GdCuGe (P6₃/mmc, No. 194) by r2SCAN -> d(log moment)/d(log volume) 0.03, bulk modulus 89.7 GPa
V₂CoPt₆ (Fmmm, No. 69) by r2SCAN -> EFG tensor eigenvalue Vzz for V -2.05 ×10²¹ V/m², electric field gradient asymmetry η at the vanadium nucleus 0.29, abs(CQ) for V 2.58 MHz, highest nuclear quadrupole resonance frequency of vanadium 0.548 MHz, EFG tensor eigenvalue Vzz for Co -3.30 ×10²¹ V/m², electric field gradient asymmetry η at the cobalt nucleus 0.01
EuUO₃ (Pnma, No. 62) by r2SCAN+U -> occupation n_5d per Eu atom 0.8, europium 5d band centre (filled states only, valence band top at zero) -5.27 eV, occupation n_4f per Eu atom 6.9, europium 4f band centre (filled states only, valence band top at zero) -0.11 eV, occupation n_6d per U atom 1.4, uranium 6d band centre (filled states only, valence band top at zero) -5.91 eV
Sr₂Ga₃Ge (Pmm2, No. 25) by r2SCAN -> unscreened free-electron (Drude) plasma energy 3.09 eV, minimum unscreened plasma energy over polarizations 2.92 eV, lowest plasmon energy 12.57 eV, interband absorption onset energy 0.35 eV, solar absorptance αs (opaque) 57 %, luminous transmittance of a 10 nm thick film 21 %
V₂Rh₃Pd₃ (Pmmm, No. 47) by r2SCAN -> magnetisation μ0M 0.027 T, spin polarization at the Fermi level 44 %
AlH2P3O10·2H2O (P2/c) by r2SCAN+rVV10 -> average QTAIM charge of Al 2.63 e, average QTAIM charge of H 0.65 e, average QTAIM charge of P 3.90 e, average QTAIM charge of O -1.52 e
C₅H₃BrO₂ (Pna2₁, No. 33) by r2SCAN+rVV10 -> me* along c 2.1 m0, electron effective mass along the b axis 4.2 m0, effective electron mass in the a direction 9.4 m0
C11H7NO2 (P-1) by r2SCAN+rVV10 shifted to the HSE06 gap -> RI at 589 nm (vibration direction 18° from a) 1.70, 589 nm refractive index along an indicatrix axis inclined at 31° to b 1.92, principal index of refraction at λ = 589 nm with vibration direction 44° from c 2.14
Ti₈In₂Sb (C2/m, No. 12) by r2SCAN -> single-crystal elastic constant C11 181 GPa, single-crystal elastic constant C12 92.1 GPa, single-crystal elastic constant C13 47.1 GPa, single-crystal elastic constant C22 144 GPa, single-crystal elastic constant C23 87.2 GPa, single-crystal elastic constant C33 193 GPa
YbRh(CO3)2 (P-1) by r2SCAN -> Yb spin moment magnitude (with SOC) 0.40 μ_B, Rh spin moment magnitude (with SOC) 1.14 μ_B, total spin magnetic moment with spin-orbit coupling 1.13 μB per formula unit
Bi2Ge3S6 (R3m) by r2SCAN+rVV10 -> single-crystal elastic constant C11 75.8 GPa, single-crystal elastic constant C12 29.8 GPa, single-crystal elastic constant C13 15.7 GPa, single-crystal elastic constant C33 34.8 GPa, single-crystal elastic constant C44 21.4 GPa, single-crystal elastic constant C14 -11.9 GPa
K2TlInCl6 (R3) by r2SCAN+rVV10 -> cell volume per atom 31 Å3/atom